With r2SCAN+rVV10, we obtain for the (010) surface of GaAlS3 (Cc) a surface energy of 0.64 J/m^2.
With r2SCAN+rVV10, we obtain for the (010) surface of K2PbSnBr2Cl4 (P21/c) a surface energy of 0.22 J/m^2.
With r²SCAN, we obtain for intermetallic CaYNiGa3(001) surface (I-4m2, #119) (ISPIN = 1) a surface energy of 0.49 J/m^2.
With r²SCAN, we obtain for the (001) surface of lanthanum aluminum carbide (LaAl3C3) (Pnma, #62) a surface energy of 1.27 J/m^2.